formula & system & functional & remark & core-level Ta 4f7/2 binding energy (from the Fermi level, calibrated to one measured line) [eV] & core-level Ta 4f7/2 binding-energy shift (relative to the substrate's own line) [eV] \\
\hline
Ta(110) (clean surface) & surface Ta atom (bonded to 9 Ta, and to O and N of the adsorbate; 0.2 Å above the adsorbate-free surface's top heavy atom) beside reacted NO (split into N (on Ta) and O (on Ta)), adsorbed at a surface density of 0.81 × 10¹⁴ per cm² & RPBE ΔSCF on r2SCAN+rVV10 geometries & other products may be lower & 22.35 & 0.79 \\